Calculated properties

At the TASK level, an In-site vacancy near the interface of HfO$_{2}$ atop In-terminated InAs(001) (6.7 Å into the InAs from interface 2, the lower cation-terminated (001) face of InAs against HfO2, at a site bonded to 4 As) (remark: one site in one model; one charge is only metastable; the defect moves or rebonds away from this site; the same calculation in HSE06 missed its lab check) shows an energy of the +3/+1 transition level relative to the valence-band edge of InAs of -0.17 eV, an energy of the +2/+1 transition level relative to the valence-band edge of InAs of -0.62 eV and an energy of the +1/0 transition level relative to the valence-band edge of InAs of 0.74 eV.
At the LC-ωPBE-D3(BJ)/SMD//B3LYP-D4 level, scission of the Sn-O linkage in Sn(OH)$_{3}$-OZn(OH)(H$_{2}$O)$_{2}$, a cluster model for an oxide containing In, Ga, Zn or Sn such as IGZO or ITO, by HF in water (3 further explicit waters, etchant at 1 mol/L, a path on which the metal first binds the new group) (remark: this method missed its lab check; the change with temperature is unreliable; the metal has fewer neighbors than in many solids, so may react far more easily than its film; the metal may hold too few waters; ωB97M-V's barriers on metals are below measured ones; forms with a further bridge, which can be much lower, were left out) shows a per-bond log10 TST rate (rate in s⁻¹) for 1 M etchant at T = 80 °C of 3.5.
According to DFT (PBEsol), the Σ3 (111)[1$\bar{1}$0] symmetric tilt grain boundary in CsCl-type RhAl (pulled along its normal at 0 K with the lateral lattice held, 28-site bicrystal 4.2 Å across at its narrowest with boundaries 12 Å apart, 450 eV cutoff, strain counted from the clean bicrystal's length, tension positive) has a normal stress σ$_{n}$ (ε = 0%) of 0.2 GPa, a normal stress σ$_{n}$ (ε = 3%) of 8.3 GPa, a normal stress σ$_{n}$ (ε = 6%) of 14.4 GPa, a normal stress σ$_{n}$ (ε = 9%) of 18.8 GPa, a normal stress σ$_{n}$ (ε = 10.5%) of 20.5 GPa and a normal stress σ$_{n}$ (ε = 11.25%) of 21.2 GPa.
According to r²SCAN+rVV10, the band of the O-H stretch of hydrogen-bonded OH bonded to two Zn (one mode per cell) at the reacting site after the step O-HfCl3* + H2O → O-HfCl2(OH)* + HCl (earlier: HfCl4 binds at O-H and loses Cl as HCl) on a-InGaZnO$_{4}$ with 6.9 surface OH sites per nm² (1.2 nm² cell) (remark: such values missed their lab check in r2SCAN+rVV10; one small patch, and a learned potential made the glass; other bonds also changed, which the equation doesn't show; the product may have lower forms) has a vibrational frequency in the harmonic approximation of 3561 1/cm and a harmonic frequency ω of the deuterated analog (D for H) of 2593 1/cm.
According to r2SCAN meta-GGA, an O atom (bonded to 4 In; 2.60 Å from the defect) at an O vacancy (charge 0; the missing O was bonded to 3 In; nearest metals In at 1.6 Å, In at 2.0 Å, In at 2.4 Å, Zn at 3.1 Å and In at 3.5 Å) in amorphous ternary oxide containing indium and zinc in a mole ratio of 2 to 1 (remark: such values missed their lab check; a learned potential made the glass) has a C_Q (e²qQ/h) of ¹⁷O of -1.78 MHz and an electric-field-gradient (EFG) asymmetry η of 0.46.
According to DD-r²SCAN, a pair made of a N vacancy and Zn incorporated on the Al sublattice (V$_{\mathrm{N}}$–Zn$_{\mathrm{Al}}$) in wurtzite AlN (net spin 1 μB at charge +1 and 0 μB at charge 0) (remark: such barriers missed their lab check, and real ones can be far lower) has a Marcus activation energy for hole capture by the defect in charge state 0 of 0.17 eV.
According to G0W0@ωB97X-D3(BJ)//ωB97X-D3(BJ), gaseous Al(allyl)3 (name: tris(allyl)aluminium) (remark: not checked against measurements) has a BE of occupied level 14 (levels counted from the highest, degeneracies grouped) of 18.7 eV, a BE of occupied level 15 (levels counted from the highest, degeneracies grouped) of 21.6 eV, a BE of occupied level 16 (levels counted from the highest, degeneracies grouped) of 24.5 eV and a BE of occupied level 17 (levels counted from the highest, degeneracies grouped) of 25.6 eV.
According to r²SCAN+rVV10, the band of the rock of CH3 bonded to Si (the 3rd highest in wavenumber of 3 such; one mode per cell) at the reacting site after the step Ge-H* + SiMe3(NMe2) → Ge-SiMe3* + HNMe2 on H-terminated Ge(111) (one H per surface Ge atom) (1.2 nm² cell) (remark: not checked against measurements; the product may have lower forms) has an infrared intensity I$_{⊥}$ (per cell, field perpendicular to the surface plane) of 0.0 km/mol.